Computed values

r2SCAN run on tetragonal Nb-Mo-Pd compound Nb5Mo4Pd in P4/mmm finished: mean Nb Bader volume = 15.0 Å^3, mean Mo Bader volume = 18.2 Å^3, mean Pd Bader volume = 19.4 Å^3